First-principles data

| Compound | Case | Functional | Remark | Result |
|---|---|---|---|---|
| one additional Ni atom in an amorphous SiOₓ network with x = 1.75 | charge state 0, averaged over the lowest-energy site in each cell | PBEsol on r2SCAN geometries | not checked against measurements; the glass is a bond-switching model | solution energy relative to bulk Ni 2.05 eV; solution energy referenced to the isolated Ni atom -3.41 eV |
| OH-terminated α-cristobalite SiO2(101) with 4.9 single Si-OH groups per nm² | band of the O-H stretch of weakly hydrogen-bonded OH bonded to Si (one mode per cell) at the reacting site after the step O-Hf(OMe)3* + H2S → O-Hf(OMe)2(SH)* + MeOH (earlier: Hf(OMe)4 monomer binds at O-H and loses OMe as MeOH), 1.6 nm² supercell | GGA-PBEsol | the product may have lower forms | d_avg of the bonds involved in the stretching mode 0.988 Å |
| layer of (100)-oriented o-Hf0.5Zr0.5O2 with an amorphous SiO2 underlayer | Hf atom (bonded to 6 O at 1.92 to 2.62 Å; 2.4 Å from the defect's centre; 1.3 Å into the orthorhombic Hf0.5Zr0.5O2 from the interface) at an O vacancy (charge -2; 3.0 Å into the orthorhombic Hf0.5Zr0.5O2 from the interface) in a stack | HSE06 ΔSCF | atoms' shifts narrowly missed their lab check; one small model of the interface; the alloy is an ordered stand-in; the frozen core made Hf's shifts 21% too large in test molecules | Hf 4f core-level shift vs. the average line in pristine orthorhombic Hf0.5Zr0.5O2 -1.60 eV |
| near-interface N vacancy in Al2SiO5/GaN(0001) | 0.8 Å into the GaN from interface 2, the N face, (000-1), of GaN against Al2SiO5, total charge +2, reaction: H in the N vacancy → the vacancy + H on a nearby anion | HISS | one path at one site in one model; may include a change elsewhere in the stack; not checked against measurements | Ea (forward) 2.39 eV; ETS − EFS 0.57 eV; reaction energy ΔEr (EFS − EIS) 1.81 eV |
| a-In-Zn-O (cation ratio In:Zn = 1:5) | O atom (neighbours Zn at 1.98 Å (which has 4 O), In at 2.05 Å (4 O), In at 2.07 Å (5 O); 2.35 Å from the defect) at an O vacancy (charge +2; the missing O was bonded to 2 In and 2 Zn; nearest metals In at 2.4 Å, In at 2.5 Å, Zn at 2.6 Å, Zn at 2.6 Å and Zn at 3.4 Å) | LAK with a full core hole on r2SCAN geometries | such values missed their lab check; a learned potential made the glass | O K-edge absorption onset shift relative to the same atom without the defect -0.02 eV; change in oxygen K-edge X-ray absorption centroid energy from that of the same atom without the defect -0.15 eV |
| a-InGaZnO (In:Ga:Zn = 3:1:1) | O atom (bonded to 3 In and 1 Zn at 1.95 to 2.28 Å), undefected host, quenched structure no. 6 | r²SCAN | such values missed their lab check; a learned potential made the glass | C_Q(¹⁷O) 2.33 MHz; asymmetry parameter η of the electric field gradient tensor 0.22 |
| acetic acid adsorbed on bare GaSb(110) | coverage 0.63 per nm², intact | RPBE-D3//r2SCAN+rVV10 | the same calculation in r2SCAN+rVV10 missed its lab check | Ead (negative values indicate attraction to the surface) -0.61 eV |
| a-Ga-Zn-O (cation ratio Ga:Zn = 1:2) | Ga atom (bonded to 4 O; 3.35 Å from the defect) at an O vacancy holding one H (charge -1; as H on metal; the missing O was bonded to 1 Ga and 3 Zn; nearest metals Ga at 1.7 Å, Zn at 1.9 Å, Zn at 2.1 Å, Zn at 2.3 Å and Ga at 3.5 Å) | HSE06 on r2SCAN geometries | such values missed their lab check; a learned potential made the glass; metals trap two of the electrons, and in HSE06 such forms are almost never as stable as charge +1 | ⁷¹Ga C_Q 11.4 MHz |
| halite-type Zn0.67Mg0.33O with calcium replacing 8.33% of the host cations | zero external stress, random alloy modelled by one Zn28Mg16Ca4O48 SQS | LDA | not checked against measurements | a 4.241 Å |
| amorphous In-Ga-Zn oxide (In:Ga:Zn = 3:2:1) | O atom (bonded to 2 In, 1 Ga and 1 Zn; 3.77 Å from the defect) at an O vacancy with one H 2.9 Å away (charge -1; as H on metal; the missing O was bonded to 1 In, 1 Ga and 2 Zn; the metals nearest to the vacant site are Ga at 1.7 Å, In at 1.9 Å, Zn at 2.2 Å, Zn at 2.3 Å and In at 3.6 Å) | HSE06 on r2SCAN geometries | such values missed their lab check; a learned potential made the glass; it may ionize in a larger cell; metals trap two of the electrons, and in HSE06 such forms are almost never as stable as charge +1 | C_Q(¹⁷O) -3.02 MHz |
| hydroxylated α-phase Al2O3(0001) at 15.3 bridging OH per nm² | reaction O-H* + SiMe2(OMe)2 → O-SiMe2(OMe)* + MeOH (first ligand exchange), 1.37 nm² surface cell | transition-state theory on r2SCAN+rVV10 | this method missed its lab check on barriers; a higher saddle may lie on the way | decadic logarithm of the unimolecular rate constant (s⁻¹) for reaction of the adsorbed complex at 100 °C -3.5; decadic logarithm of the unimolecular rate constant (s⁻¹) for reaction of the adsorbed complex at 200 °C 0.0; decadic logarithm of the unimolecular rate constant (s⁻¹) for reaction of the adsorbed complex at 300 °C 2.2; decadic logarithm of the unimolecular rate constant (s⁻¹) for reaction of the adsorbed complex at 400 °C 3.8 |
| clean Ge(001)-(2×1) surface | band of the symmetric As-H stretch of AsH2 bonded to Ge (one mode per cell) at the reacting site after the step AsH3(g) → AsH2* + H* (at the two atoms of one dimer (bare Ge and bare Ge)), 2.6 nm² supercell | r2SCAN+rVV10 | not checked against measurements; the product may have lower forms | IR intensity per cell with the field normal to the surface 0.1 km/mol |